{"formula": "fcc NiH(210)", "case": "spin-restricted", "xc": "r2SCAN meta-GGA", "surface energy per unit area [J/m2]": 1.68}
{"formula": "Ca1 Ni1 Si2", "sg": "Cmcm", "xc": "r2SCAN meta-GGA", "computed energy band gap [eV]": 0.00}
{"formula": "Hf1 Os1 P1", "sg": "P-62m", "xc": "r2SCAN meta-GGA", "net spin moment [μ_B/atom]": 0.00}
{"formula": "B2 Ir2 Si1(101)", "sg": "I4/mmm", "xc": "DFT (PBE)", "work function φ [eV]": 5.07}
{"formula": "Al16Ga14In6N36 containing mercury as an impurity", "xc": "VASP (HSE06 on PBE+U geometries)", "temperature of the DLTS peak [K]": 503, "energy of the luminescence band [eV]": 2.01, "electron capture coefficient (radiative) [10⁻¹³ cm³/s]": 0.188}
{"formula": "Pt3Sn/Pt(111) system at a strain of −1% and a temperature of 150 °C", "xc": "VASP (RPBE)", "lowest swap energy with the first subsurface layer [eV]": 0.35, "desorption temperature (T_d) [K]": 343, "surface coverage of adsorbed CO [ML]": 0.25}
{"formula": "BP with Be impurities at 10^19.05 cm⁻³, grown at 1100 °C under conditions corresponding to 1 on a scale from anion-poor (0) to anion-rich (1)", "xc": "VASP (PBEsol)", "log10 of the hole concentration in cm⁻³": 18.97, "acceptor depth [eV]": 0.0710, "log10 concentration at the solubility limit (at./cm³)": 18.76, "thermodynamic supersaturation [eV]": 0.112}
{"formula": "CuBr, doped with 10^16 cm⁻³ Li, grown at 350 °C with anion share 0.69", "xc": "VASP (PBEsol with hybrid band edges)", "log10 of the hole concentration in cm⁻³": 16.04, "acceptor depth [eV]": 0.238, "log10 of the compensating charge concentration in cm⁻³": 20.02, "thermodynamic supersaturation [eV]": -0.751}